Computed values

Compound	Symmetry	Case	Method	Remark	CBM effective mass [m₀]
Hf1 S4 Sn1	C2/c, #15	-	WC	-	0.59
Cu2 O2 Pb1	I41/amd, #141	-	PBEsol	-	0.34
As5 Ga6 P1	C2, #5	-	r²SCAN+SOC	-	0.06
As1 Ge2 P3 Zn2	C2, #5	-	LDA	doubtful	0.22
SnCl2	C2/m	sheet, 2 layers	LDA	-	0.60
Na4In3RhSe8	R-3m	-	MGGAC	-	0.48
Ag2 K1 Rb1 Te2	P-3m1, #164	-	r²SCAN	-	0.11
AlGaS2I2	Pc	-	LDA	-	0.35
Hg1 S1 Se2 Zn2	Cm, #8	-	r²SCAN+D4+SOC	-	0.09
B2Al3N5	Imm2	-	MS-B86bl	-	0.39
wolframite-type gallium niobate	-	-	OFR2	-	1.07
S1 Sb4 Se1 Te4	Cm, #8	nanosheet, 2 monolayers	r²SCAN+D3(BJ)	-	0.13